First-principles data

At the HSE06 level, orthorhombic Sr2P2O5 [No. 71] shows a computed direct gap E_g,dir of 1.377 eV.

According to CAM-B3LYP, trigonal CaAt2 [No. 164] (+3% biaxial strain in the (0001) plane) has a computed direct gap E_g,dir of 6.303 eV.

According to HSE06+D3(BJ), trigonal HfSn4S4Se6 [No. 156] (+2% biaxial strain in the (0001) plane) has a computed direct gap E_g,dir of 1.738 eV and a median optical excitation energy of 5.341 eV.

According to HSE06, tetragonal RbKH2I4 [No. 97] (+1.5% uniaxial strain along [100]) has a computed direct gap E_g,dir of 4.672 eV, an energy relative to the unstrained structure of 0.256 meV atom⁻¹ and a stress along the uniaxial loading direction (positive for tension) of 0.156 GPa.

At the LDA level, trigonal Zr2PtS6 [No. 162] shows a computed direct gap E_g,dir of 1.144 eV.

At the HSE06 level, cubic Pb2SnTiO6 [No. 225] (+0.75% biaxial strain in the (001) plane) shows a computed direct gap E_g,dir of 3.623 eV.

According to GW (G0W0 from r²SCAN), rhombohedral Sc3Y2Ga2N7 [No. 160] (on the lattice of Sc3In2Ga2N7) has a computed direct gap E_g,dir of 1.699 eV.

At the HSEsol level, monoclinic Pb2Sn2HgS5 [No. 8] (+0.5% biaxial strain in the (001) plane) shows a computed direct gap E_g,dir of 0.983 eV.

At the HSE06 level, Cd3MgS2Te2 [Pmm2] (+0.8% biaxial strain in the (100) plane) shows a computed direct gap E_g,dir of 1.707 eV.

At the LDA level, triclinic C6H4F4Br2Bi2 [No. 2] shows a computed direct gap E_g,dir of 1.229 eV.

According to sX-LDA, trigonal Ga6NP5 [No. 156] (+1% biaxial strain in the (0001) plane) (remark: doubtful: the gap is so narrow that the bands may be crossed or inverted) has a computed direct gap E_g,dir of 0.111 eV.

At the HSE06 level, Ba4Au2BiP [Pmmm] (+3.38% shear strain between [001] and [010]) shows a computed direct gap E_g,dir of 0.924 eV, an energy relative to the unstrained structure of 1.963 meV atom⁻¹ and a shearing stress of 0.562 GPa.